silicon-assisted abstraction IrCl(CO)₃* + Si* → Ir(CO)₃* + SiCl* on Ir(111) precovered with 7.8 Si per nm² (supercell area of 1.03 nm²) was studied in harmonic transition-state theory on r²SCAN+rVV10//rev-vdW-DF2 (remark: the same calculation in rev-vdW-DF2 missed its lab check on clean surfaces' barriers; a bond is so stretched that an adsorbate may be little more than its pieces; it may split as it lands; the barrier may be far too high, as the path may not begin at the reactant's lowest pose; only an estimate, as no saddle converged; may be too fast, as any rise to the separated fragments isn't counted), where its lg(kf/s⁻¹) at 200 °C, site-normalised, unit coverages equals 3.5, its lg(kf/s⁻¹) at 300 °C, site-normalised, unit coverages equals 5.1 and its lg(kf/s⁻¹) at 400 °C, site-normalised, unit coverages equals 6.2.
Within harmonic transition-state theory on r²SCAN+rVV10//rev-vdW-DF2, the surface step NH₃* + F* ⟶ NH₂* + HF* on Mo₅Si₃(110) terminated by Si (remark: the same calculation in rev-vdW-DF2 missed its lab check on barriers; a lower minimum lies just before the saddle) is found to have a lg(kf/s⁻¹) at 200 °C, site-normalised, unit coverages of -0.1, a lg(kf/s⁻¹) at 300 °C, site-normalised, unit coverages of 2.0 and a lg(kf/s⁻¹) at 400 °C, site-normalised, unit coverages of 3.4.
Within harmonic transition-state theory on r²SCAN+rVV10//rev-vdW-DF2, the formation of Al(CH₃CH(CH₂)CH₃)* and F* from Al(CH₃CH(CH₂)CH₃)F* on the RuAl(110) surface terminated by aluminum and ruthenium (remark: the same calculation in rev-vdW-DF2 missed its lab check on barriers; the slab's lower magnetic state isn't used) is found to have a decadic logarithm of the forward rate coefficient in s⁻¹ at 200 °C of 6.3, a decadic logarithm of the forward rate coefficient in s⁻¹ at 300 °C of 7.7, a decadic logarithm of the forward rate coefficient in s⁻¹ at 400 °C of 8.7 and a log10 of the site-normalized backward rate constant in s⁻¹ at unit coverages, 300 °C of 13.1.
Within harmonic transition-state theory on optB88-vdW//rev-vdW-DF2, SiHF(a) → SiH(a) + F(a) on CoSi₂(110)-Co/Si (remark: the same calculation in rev-vdW-DF2 missed its lab check on barriers) is found to have a decadic logarithm of the forward rate coefficient in s⁻¹ at 200 °C of 5.3, a decadic logarithm of the forward rate coefficient in s⁻¹ at 300 °C of 6.6, a decadic logarithm of the forward rate coefficient in s⁻¹ at 400 °C of 7.4 and a log10 of the site-normalized backward rate constant in s⁻¹ at unit coverages, 300 °C of 5.6.
Within harmonic transition-state theory on rev-vdW-DF2, the reaction H2* + Cl* → HCl* + H* on Al/Sc-terminated Al3Sc(111) precovered with 8.6 Cl per nm² (1.16 nm² cell) (remark: this method missed its lab check on clean surfaces' barriers) is found to have a lg(kf/s⁻¹) at 200 °C, site-normalised, unit coverages of -3.9, a lg(kf/s⁻¹) at 300 °C, site-normalised, unit coverages of -1.6, a lg(kf/s⁻¹) at 400 °C, site-normalised, unit coverages of 0.0 and a log10 of the site-normalized backward rate constant in s⁻¹ at unit coverages, 300 °C of 7.7.
the dissociation of adsorbed Rh(CH₂CHCH₂)(CO)₂ into adsorbed Rh(CH₂CHCH)(CO)₂ and H on H-precovered Rh(111) (9.9 H atoms per nm²) (supercell area of 1.01 nm²) was studied in harmonic transition-state theory on RPBE//rev-vdW-DF2 (remark: the barrier may be too high, as the path starts above the reactants' lowest state; may be too fast, as any rise to the separated fragments isn't counted), where its decadic logarithm of the forward rate coefficient in s⁻¹ at 200 °C equals -4.4, its decadic logarithm of the forward rate coefficient in s⁻¹ at 300 °C equals -1.6, its decadic logarithm of the forward rate coefficient in s⁻¹ at 400 °C equals 0.4 and its log10(sr) at 300 °C, with sr the reactive sticking coefficient without blocking by the layer equals -9.0.
Within harmonic transition-state theory on RPBE//rev-vdW-DF2, cyclo[CH₂CH₂CH₂CH₂CH₂CH₂]_ads → cyclo[CH₂CH₂CH₂CH₂CH₂CH]_ads + H_ads at the platinum (111) surface (remark: the reactant is unbound in this method, so this means little) is found to have a decadic logarithm of the forward rate coefficient in s⁻¹ at 200 °C of 3.9, a decadic logarithm of the forward rate coefficient in s⁻¹ at 300 °C of 5.5 and a decadic logarithm of the forward rate coefficient in s⁻¹ at 400 °C of 6.6.
the reaction Ni(dmap)2* → Ni(CH3N(CH3)CH2C(CH3)O)(dmap)* + H* on Ni/Si-terminated NiSi(111) precovered with 1.3 dmap per nm² (1.54 nm² cell, dmap: 1-dimethylamino-2-propoxide) was studied in harmonic transition-state theory on RPBE//rev-vdW-DF2 (remark: the barrier may be far too high, as the path may not begin at the reactant's lowest pose; may be too fast, as any rise to the separated fragments isn't counted), where its decadic logarithm of the forward rate coefficient in s⁻¹ at 200 °C equals -5.9, its decadic logarithm of the forward rate coefficient in s⁻¹ at 300 °C equals -2.2, its decadic logarithm of the forward rate coefficient in s⁻¹ at 400 °C equals 0.4 and its log10(sr) at 300 °C, with sr the reactive sticking coefficient without blocking by the layer equals -2.2.
SiH₄(a) → SiH₃(a) + H(a) on Si-terminated t-MoSi₂(112) predosed to a coverage of 16.9 F atoms/nm² (supercell area of 1.24 nm²) was studied in harmonic transition-state theory on rev-vdW-DF2 (remark: this method missed its lab check on clean surfaces' barriers; the surface itself rearranges; the layer has a lower arrangement that the search missed; the layer rearranges into a higher form than its reference, and a lower one may exist; may include a further rebuilding of the surface), where its decadic logarithm of the forward rate coefficient in s⁻¹ at 200 °C equals -6.9, its decadic logarithm of the forward rate coefficient in s⁻¹ at 300 °C equals -3.8 and its decadic logarithm of the forward rate coefficient in s⁻¹ at 400 °C equals -1.7.
Within harmonic transition-state theory on r²SCAN+rVV10//rev-vdW-DF2, [CH₃][N]1[Si]2[N]([CH₃])[C]12[CH₃](ads) → cyclo[C(CH₃)(NCH₃)N(CH₃)Si](ads) on Co(0001) (remark: the same calculation in rev-vdW-DF2 missed its lab check on barriers; further bonds break past the saddle) is found to have a decadic logarithm of the forward rate coefficient in s⁻¹ at 200 °C of 0.6, a decadic logarithm of the forward rate coefficient in s⁻¹ at 300 °C of 2.3 and a decadic logarithm of the forward rate coefficient in s⁻¹ at 400 °C of 3.5.
the reaction NH* → H* + N* on Al-terminated NiAl(100) was studied in harmonic transition-state theory on optB88-vdW//rev-vdW-DF2 (remark: the same calculation in rev-vdW-DF2 missed its lab check on barriers), where its decadic logarithm of the forward rate coefficient in s⁻¹ at 200 °C equals -2.6, its decadic logarithm of the forward rate coefficient in s⁻¹ at 300 °C equals 0.3, its decadic logarithm of the forward rate coefficient in s⁻¹ at 400 °C equals 2.2 and its log10 of the site-normalized backward rate constant in s⁻¹ at unit coverages, 300 °C equals -3.5.
the reaction Hf(N(CH3)2)(Cp)* → Hf(N(CH3)2)* + (Cp)* on Si-terminated HfSi(210) (axes b < c < a) was studied in harmonic transition-state theory on r²SCAN+rVV10//rev-vdW-DF2 (remark: the same calculation in rev-vdW-DF2 missed its lab check on barriers; the saddle has no imaginary mode on a rigid slab; a much lower path may exist), where its decadic logarithm of the forward rate coefficient in s⁻¹ at 200 °C equals -13.1, its decadic logarithm of the forward rate coefficient in s⁻¹ at 300 °C equals -8.6, its decadic logarithm of the forward rate coefficient in s⁻¹ at 400 °C equals -5.4 and its log10 of the site-normalized backward rate constant in s⁻¹ at unit coverages, 300 °C equals 6.1.
Within harmonic transition-state theory on RPBE//rev-vdW-DF2, the reaction H2* → 2 H* on Al-terminated γ-TiAl(110) precovered with 8.8 H per nm² (supercell area of 1.37 nm²) is found to have a decadic logarithm of the forward rate coefficient in s⁻¹ at 200 °C of -0.7, a decadic logarithm of the forward rate coefficient in s⁻¹ at 300 °C of 1.1, a decadic logarithm of the forward rate coefficient in s⁻¹ at 400 °C of 2.4, a log10 of the site-normalized backward rate constant in s⁻¹ at unit coverages, 300 °C of 2.6 and a log10(sr) at 300 °C, with sr the reactive sticking coefficient without blocking by the layer of -9.8.
Within harmonic transition-state theory on optB88-vdW//rev-vdW-DF2, the reaction Ni(dmap)* → Ni(CH3N(CH3)CH2C(CH3)O)* + H* on Al-terminated Ni2Al3(10-11) (dmap: 1-dimethylamino-2-propoxide) (remark: the same calculation in rev-vdW-DF2 missed its lab check on barriers) is found to have a decadic logarithm of the forward rate coefficient in s⁻¹ at 200 °C of -0.3, a decadic logarithm of the forward rate coefficient in s⁻¹ at 300 °C of 2.1, a decadic logarithm of the forward rate coefficient in s⁻¹ at 400 °C of 3.8 and a log10 of the site-normalized backward rate constant in s⁻¹ at unit coverages, 300 °C of 4.0.
HCHO* → HCO* + H* on Ru(0001) precovered with 1.3 dmbd nm⁻² (1.59 nm² cell, dmbd: 2,3-dimethylbutadiene) was studied in harmonic transition-state theory on rev-vdW-DF2 (remark: this method missed its lab check on clean surfaces' barriers), where its decadic logarithm of the forward rate coefficient in s⁻¹ at 200 °C equals 12.9, its decadic logarithm of the forward rate coefficient in s⁻¹ at 300 °C equals 13.0 and its decadic logarithm of the forward rate coefficient in s⁻¹ at 400 °C equals 13.1.
Within harmonic transition-state theory on r²SCAN+rVV10//rev-vdW-DF2, AlCl₃* dissociation to AlCl₂* + Cl* at the (110) surface of molybdenum (remark: the same calculation in rev-vdW-DF2 missed its lab check on barriers; it probably has a faster way to split; no saddle, as the path falls straight to the products; further bonds break past the saddle) is found to have a decadic logarithm of the forward rate coefficient in s⁻¹ at 200 °C of 9.3, a decadic logarithm of the forward rate coefficient in s⁻¹ at 300 °C of 9.7, a decadic logarithm of the forward rate coefficient in s⁻¹ at 400 °C of 10.1, a log10 of the site-normalized backward rate constant in s⁻¹ at unit coverages, 300 °C of 6.4 and a log10 of the reaction probability per incident gas molecule at 300 °C of 0.0.
Within harmonic transition-state theory on optB88-vdW//rev-vdW-DF2, the reaction AlH2(acac)* → AlH(acac)* + H* on Al/Cu-terminated η2-CuAl(001) (axes b < c < a) (acac: acetylacetonate) (remark: the same calculation in rev-vdW-DF2 missed its lab check on barriers) is found to have a decadic logarithm of the forward rate coefficient in s⁻¹ at 200 °C of 7.4, a decadic logarithm of the forward rate coefficient in s⁻¹ at 300 °C of 8.4, a decadic logarithm of the forward rate coefficient in s⁻¹ at 400 °C of 9.2, a log10 of the site-normalized backward rate constant in s⁻¹ at unit coverages, 300 °C of 8.4 and a log10 of the reaction probability per incident gas molecule at 300 °C of 0.0.
Within harmonic transition-state theory on optB88-vdW//rev-vdW-DF2, CH₃NH₂* dissociation into CH₃* + NH₂* on ScSi(010) with a mixed Sc/Si termination (c < a < b) (remark: the same calculation in rev-vdW-DF2 missed its lab check on barriers) is found to have a decadic logarithm of the forward rate coefficient in s⁻¹ at 200 °C of 0.3, a decadic logarithm of the forward rate coefficient in s⁻¹ at 300 °C of 2.5, a decadic logarithm of the forward rate coefficient in s⁻¹ at 400 °C of 4.1, a log10 of the site-normalized backward rate constant in s⁻¹ at unit coverages, 300 °C of -9.5 and a log10 of the reaction probability per incident gas molecule at 300 °C of -3.5.
Within harmonic transition-state theory on rev-vdW-DF2, the reaction Ti(CH3)Cl3* + Si* → Ti(CH3)Cl2* + SiCl* on Si/Ti-terminated C54-TiSi2(131) (axes a < b < c) (remark: this method missed its lab check on barriers; the barrier may be too low, as DFT didn't follow the whole path) is found to have a lg(kf/s⁻¹) at 200 °C, site-normalised, unit coverages of 3.1, a lg(kf/s⁻¹) at 300 °C, site-normalised, unit coverages of 4.9, a lg(kf/s⁻¹) at 400 °C, site-normalised, unit coverages of 6.2 and a log10 of the site-normalized backward rate constant in s⁻¹ at unit coverages, 300 °C of 4.7.
the reaction SiH2Cl2* → SiHCl2* + H* on Si-terminated PtSi(011) (axes b < a < c) precovered with 3.8 CH2CHCH2 per nm² (supercell area of 1.58 nm²) was studied in harmonic transition-state theory on optB88-vdW//rev-vdW-DF2 (remark: the same calculation in rev-vdW-DF2 missed its lab check on clean surfaces' barriers), where its decadic logarithm of the forward rate coefficient in s⁻¹ at 200 °C equals 2.9, its decadic logarithm of the forward rate coefficient in s⁻¹ at 300 °C equals 4.3, its decadic logarithm of the forward rate coefficient in s⁻¹ at 400 °C equals 5.3, its log10 of the site-normalized backward rate constant in s⁻¹ at unit coverages, 300 °C equals -1.6 and its log10(sr) at 300 °C, with sr the reactive sticking coefficient without blocking by the layer equals -6.7.
the dissociation step Mo(NH₃)(PF₃)₄(ad) → Mo(PF₃)₄(ad) + NH₃(ad) on β-Mo₂N(001) with mixed Mo/N termination was studied in harmonic transition-state theory on r²SCAN+rVV10//rev-vdW-DF2 (remark: the same calculation in rev-vdW-DF2 missed its lab check on barriers; further bonds break past the saddle), where its decadic logarithm of the forward rate coefficient in s⁻¹ at 200 °C equals 9.5, its decadic logarithm of the forward rate coefficient in s⁻¹ at 300 °C equals 10.1 and its decadic logarithm of the forward rate coefficient in s⁻¹ at 400 °C equals 10.5.
Within harmonic transition-state theory on r²SCAN+rVV10//rev-vdW-DF2, the reaction Zr(cyclo[CCHCHCHCH])(Cp)* → Zr(Cp)* + cyclo[CCHCHCHCH]* on Si-terminated ZrSi2(021) (axes c < a < b) (remark: the same calculation in rev-vdW-DF2 missed its lab check on barriers) is found to have a decadic logarithm of the forward rate coefficient in s⁻¹ at 200 °C of -7.3, a decadic logarithm of the forward rate coefficient in s⁻¹ at 300 °C of -3.7, a decadic logarithm of the forward rate coefficient in s⁻¹ at 400 °C of -1.1 and a log10 of the site-normalized backward rate constant in s⁻¹ at unit coverages, 300 °C of 1.0.
Within harmonic transition-state theory on rev-vdW-DF2, the reaction cyclo[CH(O)CHCHCHCH]* → (Cp)* + O* on Cu(111) (remark: this method missed its lab check on barriers) is found to have a decadic logarithm of the forward rate coefficient in s⁻¹ at 200 °C of 9.1, a decadic logarithm of the forward rate coefficient in s⁻¹ at 300 °C of 9.9, a decadic logarithm of the forward rate coefficient in s⁻¹ at 400 °C of 10.4 and a log10 of the site-normalized backward rate constant in s⁻¹ at unit coverages, 300 °C of 3.7.
Ta(CH₃)₃Cl₂* dissociation into Ta(CH₂)(CH₃)₂Cl₂* and H* on Si-terminated TaSi₂(10-12) with 6.5 preadsorbed I atoms per nm² (supercell area of 1.53 nm²) was studied in harmonic transition-state theory on r²SCAN+rVV10//rev-vdW-DF2 (remark: the same calculation in rev-vdW-DF2 missed its lab check on clean surfaces' barriers; the surface itself rearranges; an adsorbed state may be short-lived; the layer rearranges into a higher form than its reference, and a lower one may exist; the search may have missed a lower arrangement of the layer; may be too fast, as any rise to the separated fragments isn't counted), where its decadic logarithm of the forward rate coefficient in s⁻¹ at 200 °C equals -13.7, its decadic logarithm of the forward rate coefficient in s⁻¹ at 300 °C equals -9.5 and its decadic logarithm of the forward rate coefficient in s⁻¹ at 400 °C equals -6.5.